Simulation summary

[DD-PBE0 on HSE06 geometries] alpha-aluminium oxide in R-3c, F on the O site neighboring C on the Al site, charge +1, spin 1/2, about C1 symmetry, nucleus: O with 1 C at 1.40 Å and 3 Al at 1.98 to 2.19 Å, 1.4 Å from the atom with the most spin: ¹⁷O A_iso = -17.0 MHz, anisotropic ¹⁷O hyperfine coupling constant b (A∥ = a + 2b) = -13.3 MHz, ¹⁷O nuclear quadrupole coupling e²Qq/h = -9.07 MHz, spin-up minus spin-down electron count in the atom's Voronoi cell = 0.064 electrons
[DD-PBE0 on HSE06 geometries] magnesia (MgO), Ti on the Mg site neighboring B on the Mg site, charge +1, spin 1, about C1 symmetry, nucleus: O with 1 B at 1.39 Å, 3 Mg at 2.11 to 2.26 Å and 1 Ti at 2.25 Å, 2.25 Å from the atom with the most spin: ¹⁷O A_iso = -2.04 MHz, anisotropic ¹⁷O hyperfine coupling constant b (A∥ = a + 2b) = 0.71 MHz, ¹⁷O nuclear quadrupole coupling e²Qq/h = -3.86 MHz, spin-up minus spin-down electron count in the atom's Voronoi cell = 0.050 electrons
[DD-PBE0 on HSE06 geometries] HfO2 in Pca21, Y on Hf's site next to interstitial H, charge -1, spin 1/2, about C1 symmetry, nucleus: O with 4 Hf at 2.12 to 2.25 Å and 1 H at 2.32 Å, 2.32 Å from the atom with the most spin (remark: this charge is never the stable one; the electron may be partly the host's own): ¹⁷O A_iso = -18.8 MHz, anisotropic ¹⁷O hyperfine coupling constant b (A∥ = a + 2b) = -7.27 MHz, ¹⁷O nuclear quadrupole coupling e²Qq/h = -1.38 MHz, spin-up minus spin-down electron count in the atom's Voronoi cell = 0.043 electrons
[HSE06] HfZrO4 in Pc, Cr on Hf's site, polar orthorhombic phase, Hf and Zr in alternate (001) planes, charge -1, spin 3/2, about C1 symmetry, nucleus: O with 2 Zr at 2.08 to 2.21 Å, 1 Cr at 2.21 Å and 1 Hf at 2.24 Å, 2.21 Å from the atom with the most spin: ¹⁷O A_iso = -2.78 MHz, anisotropic ¹⁷O hyperfine coupling constant b (A∥ = a + 2b) = -0.79 MHz, ¹⁷O nuclear quadrupole coupling e²Qq/h = -1.77 MHz, EFG asymmetry (Vxx − Vyy)/Vzz = 0.17, spin-up minus spin-down electron count in the atom's Voronoi cell = 0.015 electrons, atomic s spin population ρs (PAW sphere) = 0.001 electrons
[DD-PBE0 on HSE06 geometries] baddeleyite (zirconium oxide), Ta on the Zr site neighboring La on the Zr site, charge -1, spin 1/2, about C1 symmetry, nucleus: O with 1 Zr at 2.02 Å, 1 Ta at 2.03 Å and 1 La at 2.41 Å, 2.03 Å from the atom with the most spin: ¹⁷O A_iso = 5.04 MHz, anisotropic ¹⁷O hyperfine coupling constant b (A∥ = a + 2b) = -2.50 MHz, ¹⁷O nuclear quadrupole coupling e²Qq/h = -1.95 MHz, spin-up minus spin-down electron count in the atom's Voronoi cell = 0.033 electrons
[r2SCAN on HSE06 geometries] quartz (silicon dioxide) in P3_221, Sn on the Si site neighboring Sn on the Si site, charge -1, spin 1/2, about C1 symmetry, nucleus: O with 2 Sn at 1.97 to 2.03 Å, with the most spin (remark: a lower, rearranged state exists; in a test radical the isotropic part was over 25% off the all-electron value): ¹⁷O A_iso = -120 MHz, anisotropic ¹⁷O hyperfine coupling constant b (A∥ = a + 2b) = -59.1 MHz
[HSE06] anatase titania in I4_1/amd, Co on the Ti site, charge -2, spin 3/2, about C2 symmetry, nucleus: O with 2 Ti at 1.86 to 1.87 Å and 1 Co at 2.13 Å, 2.13 Å from the atom with the most spin, mean of 2 alike: ¹⁷O A_iso = -11.2 MHz, anisotropic ¹⁷O hyperfine coupling constant b (A∥ = a + 2b) = -2.52 MHz, ¹⁷O nuclear quadrupole coupling e²Qq/h = 1.35 MHz, EFG asymmetry (Vxx − Vyy)/Vzz = 0.45, spin-up minus spin-down electron count in the atom's Voronoi cell = 0.043 electrons, atomic s spin population ρs (PAW sphere) = 0.004 electrons
[PBEsol on HSE06 geometries] beta-Ga2O3 in C2/m, Li on Ga's site next to Zr on Ga's site, charge +1, spin 1, on the Ga site with 4 O at a mean 1.84 Å and the Ga site with 6 O at a mean 2.00 Å, about C1 symmetry, nucleus: O with 2 Ga at 1.89 to 2.01 Å and 1 Li at 1.92 Å, 2.99 Å from the atom with the most spin: ¹⁷O A_iso = -15.3 MHz, anisotropic ¹⁷O hyperfine coupling constant b (A∥ = a + 2b) = -47.6 MHz, ¹⁷O nuclear quadrupole coupling e²Qq/h = -7.92 MHz, spin-up minus spin-down electron count in the atom's Voronoi cell = 0.638 electrons
[HSE06] hafnon (hafnium orthosilicate), N on the O site neighboring N on the O site, charge -1, spin 1/2, about C1 symmetry, nucleus: O with 1 Si at 1.63 Å and 2 Hf at 2.12 to 2.25 Å, 2.81 Å from the atom with the most spin (remark: this charge is never the stable one): ¹⁷O A_iso = -3.52 MHz, anisotropic ¹⁷O hyperfine coupling constant b (A∥ = a + 2b) = -2.80 MHz, spin-up minus spin-down electron count in the atom's Voronoi cell = 0.014 electrons, atomic s spin population ρs (PAW sphere) = 0.001 electrons, p-projected spin magnetization within the atom's PAW sphere = 0.012 electrons
[HSE06] cubic Y2O3 in Ia-3, N on O's site next to a vacancy of Y, charge -1, spin 1/2, on the Y site with 6 O at a mean 2.28 Å, about C1 symmetry, nucleus: O with 1 N at 1.38 Å and 2 Y at 2.37 to 2.44 Å, 1.38 Å from the atom with the most spin (remark: this charge is never the stable one): ¹⁷O A_iso = -24.2 MHz, anisotropic ¹⁷O hyperfine coupling constant b (A∥ = a + 2b) = -37.1 MHz, ¹⁷O nuclear quadrupole coupling e²Qq/h = -11.5 MHz, EFG asymmetry (Vxx − Vyy)/Vzz = 0.50, spin-up minus spin-down electron count in the atom's Voronoi cell = 0.205 electrons, atomic s spin population ρs (PAW sphere) = 0.004 electrons
[HSE06] hexagonal La2O3 in P-3m1, Mn on La's site, charge +2, spin 1, about C3v symmetry, nucleus: O with 1 Mn at 1.68 Å and 3 La at 2.72 to 2.85 Å, 1.68 Å from the atom with the most spin, mean of 3 alike: ¹⁷O A_iso = -3.75 MHz, anisotropic ¹⁷O hyperfine coupling constant b (A∥ = a + 2b) = -9.97 MHz, ¹⁷O nuclear quadrupole coupling e²Qq/h = -4.49 MHz, EFG asymmetry (Vxx − Vyy)/Vzz = 0.35, spin-up minus spin-down electron count in the atom's Voronoi cell = 0.032 electrons, atomic s spin population ρs (PAW sphere) = 0.001 electrons
[HSE06] Si2N2O in Cmc21, Mn on Si's site, charge -2, spin 5/2, about C1 symmetry, nucleus: O with 1 Si at 1.56 Å and 1 Mn at 1.92 Å, 1.92 Å from the atom with the most spin: ¹⁷O A_iso = -5.61 MHz, anisotropic ¹⁷O hyperfine coupling constant b (A∥ = a + 2b) = -0.66 MHz, ¹⁷O nuclear quadrupole coupling e²Qq/h = -2.18 MHz, EFG asymmetry (Vxx − Vyy)/Vzz = 0.29, spin-up minus spin-down electron count in the atom's Voronoi cell = 0.094 electrons, atomic s spin population ρs (PAW sphere) = 0.003 electrons
[HSE06] tetragonal strontium titanium oxide in I4/mcm, Tc on the Ti site, charge -1, spin 1, about C2h symmetry, nucleus: O with 2 Ti at 1.92 to 1.98 Å and 3 Sr at 2.74 to 2.78 Å, 4.39 Å from the atom with the most spin, mean of 4 alike (remark: some of the distortion may be the host's own): ¹⁷O A_iso = -0.67 MHz, anisotropic ¹⁷O hyperfine coupling constant b (A∥ = a + 2b) = -0.36 MHz, ¹⁷O nuclear quadrupole coupling e²Qq/h = -1.10 MHz, EFG asymmetry (Vxx − Vyy)/Vzz = 0.10, spin-up minus spin-down electron count in the atom's Voronoi cell = 0.001 electrons, p-projected spin magnetization within the atom's PAW sphere = 0.004 electrons